* bare InAs(110), surface In atom (bonded to 3 As, and to N of the adsorbate; 0.2 Å below the adsorbate-free surface's top heavy atom) beside the adsorbed product of the step NH3 → NH2* + H* (NH3 dissociates at a bond to H), coverage 0.64 per nm²: HSE06 ΔSCF on r2SCAN+rVV10 geometries (remark: its lab check passed, but had no case like this; the product may have lower forms) In 3d5/2 chemical shift referenced to the substrate's own In 3d5/2 line -0.29 eV
* hydroxylated α-Al2O3(0001) (15.3 bridging OH/nm²), In atom (bonded to 3 I, and to 3 O of the surface) of intact adsorbed InI3, coverage 0.73 per nm²: PBEsol ΔSCF on r2SCAN+rVV10 geometries (remark: not checked against measurements) ΔBE(In 3d5/2) vs. gas-phase InI3 (reference In bonded to 3 I) -3.26 eV
* clean In2O3(111) (bixbyite, space group Ia-3), surface In atom (bonded to 5 O, and to Cl of the adsorbate; 0.9 Å below the adsorbate-free surface's top heavy atom; one of 2 alike) beside reacted TiCl4 (split into Cl3Ti (on In and O) and Cl (on In)), coverage 0.56 per nm²: PBEsol ΔSCF on r2SCAN+rVV10 geometries (remark: its lab check passed, but had no case like this; other products may be lower) In 3d5/2 chemical shift referenced to the substrate's own In 3d5/2 line 0.30 eV
* monoclinic HfO2(-111) fluorinated to 18.3 F atoms/nm², In atom (bonded to 2 C, and to F of the surface) of intact adsorbed InMe3, coverage 0.76 per nm²: r2SCAN ΔSCF on r2SCAN+rVV10 geometries (remark: not checked against measurements; the surface is metastable, as it has a lower form; partly dissociated, with a bond stretched by over 18%; at best metastable, as a reacted form is lower; a bond of the surface opens) In 3d5/2 binding energy shift relative to In bonded to 3 C in gas-phase trimethylindium 1.70 eV, initial-state In 3d5/2 binding-energy shift with respect to In bonded to 3 C in the gas-phase InMe3 molecule 2.70 eV, final-state effect on the In 3d5/2 core-level binding-energy shift relative to In bonded to 3 C in gas-phase In(CH3)3 -1.00 eV
* InP(110) (clean surface), surface In atom (bonded to 2 P, and to F and N of the adsorbate; 0.5 Å below the adsorbate-free surface's top heavy atom) beside reacted NF3 (split into N (on In and P), 2 × F (on P) and F (on In)), coverage 0.68 per nm²: PBEsol ΔSCF on r2SCAN+rVV10 geometries (remark: its lab check passed, but had no case like this; other products may be lower) In 3d5/2 chemical shift referenced to the substrate's own In 3d5/2 line 0.10 eV